Ti-Au-Al compound Ti3Au4Al (space group I4/mmm) by r2SCAN -> Ti 3d electron count per atom (filled states) 2.9, centre of gravity of the occupied Ti 3d states with respect to the Fermi energy -1.86 eV, Au 5d electron count per atom (filled states) 9.6, centre of gravity of the occupied Au 5d states with respect to the Fermi energy -5.40 eV, Al 3p electron count per atom (filled states) 2.7, centre of gravity of the occupied Al 3p states with respect to the Fermi energy -4.15 eV
Rh-Ir compound RhIr (space group P4/mmm) by r2SCAN -> Rh 4d electron count per atom (filled states) 8.1, centre of gravity of the occupied Rh 4d states with respect to the Fermi energy -3.43 eV, Ir 5d electron count per atom (filled states) 7.8, centre of gravity of the occupied Ir 5d states with respect to the Fermi energy -3.70 eV
Ti-Pd-Cu compound Ti2Pd5Cu (space group I4/mmm) by r2SCAN -> Ti 3d electron count per atom (filled states) 2.7, centre of gravity of the occupied Ti 3d states with respect to the Fermi energy -2.84 eV, Pd 4d electron count per atom (filled states) 9.3, centre of gravity of the occupied Pd 4d states with respect to the Fermi energy -3.97 eV, Cu 3d electron count per atom (filled states) 9.7, centre of gravity of the occupied Cu 3d states with respect to the Fermi energy -3.35 eV
C20H24N2O6 (space group P-1) by r2SCAN+rVV10 -> N 2p electron count per atom (filled states) 3.3, centre of gravity of the occupied N 2p states with respect to the top of the valence band -4.04 eV
Rb2NaIrH6 (rubidium sodium iridium hydride) (space group Fm-3m) by r2SCAN -> Rb 4p electron count per atom (filled states) 6.0, centre of gravity of the occupied Rb 4p states with respect to the top of the valence band -9.95 eV, Ir 5d electron count per atom (filled states) 8.1, centre of gravity of the occupied Ir 5d states with respect to the top of the valence band -0.94 eV, H 1s electron count per atom (filled states) 1.3, centre of gravity of the occupied H 1s states with respect to the top of the valence band -2.35 eV
Pd2P (palladium phosphide) (space group Pnma) by r2SCAN -> Pd 4d electron count per atom (filled states) 9.1, centre of gravity of the occupied Pd 4d states with respect to the Fermi energy -3.78 eV, P 3p electron count per atom (filled states) 3.5, centre of gravity of the occupied P 3p states with respect to the Fermi energy -5.23 eV
Ti10FeAs5 (titanium iron arsenide) (space group I422) by r2SCAN -> As 4p electron count per atom (filled states) 3.9, centre of gravity of the occupied As 4p states with respect to the Fermi energy -4.27 eV
Ti-Nb-Mo compound TiNbMo (space group I4mm) by r2SCAN -> Ti 3d electron count per atom (filled states) 2.8, centre of gravity of the occupied Ti 3d states with respect to the Fermi energy -1.35 eV, Nb 4d electron count per atom (filled states) 4.3, centre of gravity of the occupied Nb 4d states with respect to the Fermi energy -1.82 eV, Mo 4d electron count per atom (filled states) 5.4, centre of gravity of the occupied Mo 4d states with respect to the Fermi energy -1.88 eV
CaMg2Ti2O7 (calcium magnesium titanium oxide) (space group Cmc2_1) by r2SCAN -> Ti 3d electron count per atom (filled states) 2.0, centre of gravity of the occupied Ti 3d states with respect to the top of the valence band -3.01 eV, O 2p electron count per atom (filled states) 5.1, centre of gravity of the occupied O 2p states with respect to the top of the valence band -1.94 eV
CsK3Cu2P2 (cesium potassium copper phosphide) (space group Pm) by r2SCAN+rVV10 -> Cs 5p electron count per atom (filled states) 5.9, centre of gravity of the occupied Cs 5p states with respect to the top of the valence band -9.68 eV, K 3p electron count per atom (filled states) 6.0, centre of gravity of the occupied K 3p states with respect to the top of the valence band -15.04 eV, Cu 3d electron count per atom (filled states) 9.8, centre of gravity of the occupied Cu 3d states with respect to the top of the valence band -2.17 eV
Rb2MgZnF6 (rubidium magnesium zinc fluoride) (space group P4/mmm) by r2SCAN -> Rb 4p electron count per atom (filled states) 6.0, centre of gravity of the occupied Rb 4p states with respect to the top of the valence band -7.19 eV, Zn 3d electron count per atom (filled states) 10, centre of gravity of the occupied Zn 3d states with respect to the top of the valence band -2.96 eV, F 2p electron count per atom (filled states) 5.8, centre of gravity of the occupied F 2p states with respect to the top of the valence band -1.97 eV
RbAu(IO3)4 (space group C2) by r2SCAN -> Rb 4p electron count per atom (filled states) 6.0, centre of gravity of the occupied Rb 4p states with respect to the top of the valence band -7.93 eV, Au 5d electron count per atom (filled states) 8.8, centre of gravity of the occupied Au 5d states with respect to the top of the valence band -3.34 eV, I 5p electron count per atom (filled states) 2.3, centre of gravity of the occupied I 5p states with respect to the top of the valence band -4.81 eV